Computed values

monoclinic WO3 (space group P21/c), interstitial O by r2SCAN with HSE06 band edges (remark: further charges may be stable) => (2+/0) thermodynamic transition level above the valence band edge 1.62 eV, (2+/0) thermodynamic transition level below the conduction band edge 1.28 eV, (0/2-) thermodynamic transition level above the valence band edge 2.58 eV, (0/2-) thermodynamic transition level below the conduction band edge 0.32 eV
4H-SiC (space group P63mc), vanadium (V, which isn't a vacancy) on Si's site next to interstitial F by HSE06 hybrid DFT => (2+/+) thermodynamic transition level above the valence band edge 0.69 eV, (2+/+) thermodynamic transition level below the conduction band edge 2.45 eV, (+/0) thermodynamic transition level above the valence band edge 1.07 eV, (+/0) thermodynamic transition level below the conduction band edge 2.07 eV, (0/-) thermodynamic transition level above the valence band edge 1.37 eV, (0/-) thermodynamic transition level below the conduction band edge 1.77 eV